First-principles data

crystal & system & method & remark & result \\
\hline
wurtzite OZn & Nb substituting for Zn & r²SCAN & - & distance from the Nb atom to its nearest neighbour, O (charge +3) 1.85 Å; displacement of the Nb atom from the lattice site (charge +3) 0.04 Å; distance from the Nb atom to its nearest neighbour, O (charge +2) 1.92 Å; displacement of the Nb atom from the lattice site (charge +2) 0.14 Å \\
sinoite (N$_{2}$OSi$_{2}$) & vacancy on the O sublattice, charge +1, spin 1/2, about Cs symmetry, nucleus: N with 3 Si at 1.69 to 1.75 Å, 1.69 Å from the atom with the most spin, mean of 2 alike, the higher in isotropic coupling's size of 2 such & PBEsol on HSE06 geometries & this charge is never the stable one & isotropic ¹⁴N hyperfine coupling a 12.3 MHz; axial ¹⁴N hyperfine coupling b (A∥ = a + 2b) 2.77 MHz; quadrupole coupling eQVzz/h of ¹⁴N -1.82 MHz; net spin on the atom (in its Voronoi cell) 0.056 electrons \\